Crystal	Space group	Case	Method	Result
K2PdH6	Fm-3m	-	hybrid DFT (HSE06)	ν (Hill average) 0.261; longitudinal acoustic velocity (polycrystalline average) 3.501 km/s; speed of sound (shear waves, polycrystal) 1.992 km/s; elastic-constant Debye temperature T$_{D}$ 265.7 K
C$_{10}$H$_{8}$Br$_{2}$Cl$_{2}$N$_{2}$Pd	P-1, no. 2	under an applied pressure of 2 GPa	sX-LDA	calculated band-gap energy 3.43 eV